Computed values

compound, case, theory, remark, single-point removal energy of neutral Hf with no geometry optimization [eV]
reconstructed bare monoclinic HfO2(001) with O then replaced by 2 Br at 0.9 per nm², "recoil ejection of Hf from the surface, Hf given momentum along the outward surface normal, 5 Hf-O and 1 Hf-Br bonds to the rest of the surface, Δz = 1.92 Å below the highest atom, 1.06 nm² cell, 0 K", PBEsol on r²SCAN geometries, not checked against measurements, 23.69